{"formula": "the reaction Cu(dmap)2* → Cu(CH3N(CH3)CH2CH(CH2)O)(dmap)* + H* on Al-terminated θ-CuAl2(001) precovered with 21.9 Cu per nm²", "case": "1.83 nm² cell, dmap: 1-dimethylamino-2-propoxide", "xc": "r2SCAN+rVV10//rev-vdW-DF2", "remark": "the same calculation in rev-vdW-DF2 missed its lab check on clean surfaces' barriers; the layer has a lower arrangement that the search missed; the barrier may be far too high, as the path may not begin at the reactant's lowest pose; the surface itself rearranges; the layer rearranges into a lower form than its reference; the layer is metastable; it binds differently on the clean surface", "ΔEa,app (covered − clean), with gas-phase reference states [eV]": 0.28}